* Al1 Ga1 N2 in Cm, no. 8, +1% biaxial strain in the (100) plane: PET-OMat-S (machine-learned potential) strain energy 2.530 meV/atom, average of the two in-plane principal stresses (tension taken as positive) 3.559 GPa
* Al4 As1 Sb3 in R3m, no. 160, +3% biaxial strain in the (0001) plane, other dimensions held: PBEsol strain energy 19.93 meV/atom, average of the two in-plane principal stresses (tension taken as positive) 3.616 GPa
* Ga1 Mg1 O4 Sc1 in R3m, no. 160, -0.8% biaxial strain in the (0001) plane: PBEsol strain energy 1.429 meV/atom, average of the two in-plane principal stresses (tension taken as positive) -2.373 GPa
* BaCaCd4Sb4 in P2/m, +4.5% uniaxial strain along [010]: PET-OMat-S (machine-learned potential) strain energy 9.413 meV/atom, uniaxial stress (tension positive) 2.108 GPa
* rhombohedral perovskite RbGeI3, -1.5% biaxial strain in the (10-10) plane: PET-MAD-S 1.6 (machine-learned potential) strain energy 0.884 meV/atom, average of the two in-plane principal stresses (tension taken as positive) -0.226 GPa
* Al3P2As in P3m1, +4.5% shear strain between [1-100] and [11-20]: PBEsol strain energy 6.419 meV/atom, shear stress component 2.149 GPa
* Ba2 O6 Sn1 Ti1 in Pmm2, no. 25, -1.6% uniaxial strain along [001]: PBE strain energy 1.753 meV/atom, uniaxial stress (tension positive) -2.448 GPa
* Al1 Cu2 In1 Te4 in I-4, no. 82, +2.4% uniaxial strain along [110]: PET-OMAD-S (machine-learned potential) strain energy 2.783 meV/atom, uniaxial stress (tension positive) 1.315 GPa
* Al2 Ga5 In1 N8 in I-4m2, no. 119, -0.5% biaxial strain in the (001) plane: MACE-MPA-0+D3(BJ) (machine-learned potential) strain energy 0.415 meV/atom, average of the two in-plane principal stresses (tension taken as positive) -1.101 GPa
* orthorhombic Ca2Si, +1.8% shear strain between [100] and [010]: r²SCAN strain energy 0.990 meV/atom, shear stress component 0.639 GPa
* Co9 Ta2 W1 in R3m, no. 160, +1.5% uniaxial strain along [0001], other dimensions held: EAM (force field) strain energy 2.822 meV/atom, uniaxial stress (tension positive) 4.830 GPa
* theta-TaN in P-6m2, +2.4% uniaxial strain along [1-100], other dimensions held: MACE-MPA-0 (machine-learned potential) strain energy 13.05 meV/atom, uniaxial stress (tension positive) 15.95 GPa
* Al1 In1 Sb2 in P3m1, no. 156, +1.5% uniaxial strain along [11-20]: r²SCAN strain energy 1.595 meV/atom, uniaxial stress (tension positive) 1.052 GPa
* Ge2 Hf1 N4 in Cc, no. 9, +1.5% biaxial strain in the (100) plane: PBEsol strain energy 6.040 meV/atom, average of the two in-plane principal stresses (tension taken as positive) 5.441 GPa
* Si4 Ti1 W1 in Amm2, no. 38, -2.4% uniaxial strain along [001]: MACE-MPA-0 (machine-learned potential) (remark: doubtful: it relaxed to a cell whose proportions differ from the given one's by over 8%) strain energy 3.068 meV/atom, uniaxial stress (tension positive) -3.055 GPa
* C1 N1 Ti1 Zr1 in P4/mmm, no. 123, -1.5% uniaxial strain along [100]: SevenNet-0 (machine-learned potential) strain energy 2.539 meV/atom, uniaxial stress (tension positive) -4.709 GPa
* C1 Si3 in P3m1, no. 156, +2.4% uniaxial strain along [0001], other dimensions held: PBE (remark: doubtful) strain energy 8.132 meV/atom
* Ni1 Pd1 Sn2 in Pmc21, no. 26, +3% uniaxial strain along [010]: PBEsol (remark: doubtful) strain energy 2.761 meV/atom
* C1 F1 K1 O3 Sr1 in P-6m2, no. 187, +3% biaxial strain in the (11-20) plane, other dimensions held: PBE strain energy 7.652 meV/atom, average of the two in-plane principal stresses (tension taken as positive) 2.580 GPa
* Co1 Ni1 Si4 in R-3m, no. 166, -1.6% biaxial strain in the (11-20) plane: GFN1-xTB (tight binding) strain energy 4.056 meV/atom, average of the two in-plane principal stresses (tension taken as positive) -2.962 GPa
* Mg2 S1 Sn2 Te3 in Pmmm, no. 47, +1.5% biaxial strain in the (001) plane: SevenNet-l3i5 (machine-learned potential) strain energy 3.278 meV/atom, average of the two in-plane principal stresses (tension taken as positive) 1.253 GPa
* Pd1 Pt1 Si2 in Pmn21, no. 31, +1.6% uniaxial strain along [100]: PET-MAD-S 1.6 (machine-learned potential) strain energy 1.353 meV/atom, uniaxial stress (tension positive) 1.813 GPa
* Co1 Ir1 O6 Sr3 in R-3c, no. 167, +4.5% biaxial strain in the (0001) plane: PBEsol (remark: doubtful) strain energy 36.89 meV/atom
* cubic BaSnO3 in Pm-3m, no. 221, -1% biaxial strain in the (111) plane: PET-OMAD-S (machine-learned potential) strain energy 2.704 meV/atom, average of the two in-plane principal stresses (tension taken as positive) -3.129 GPa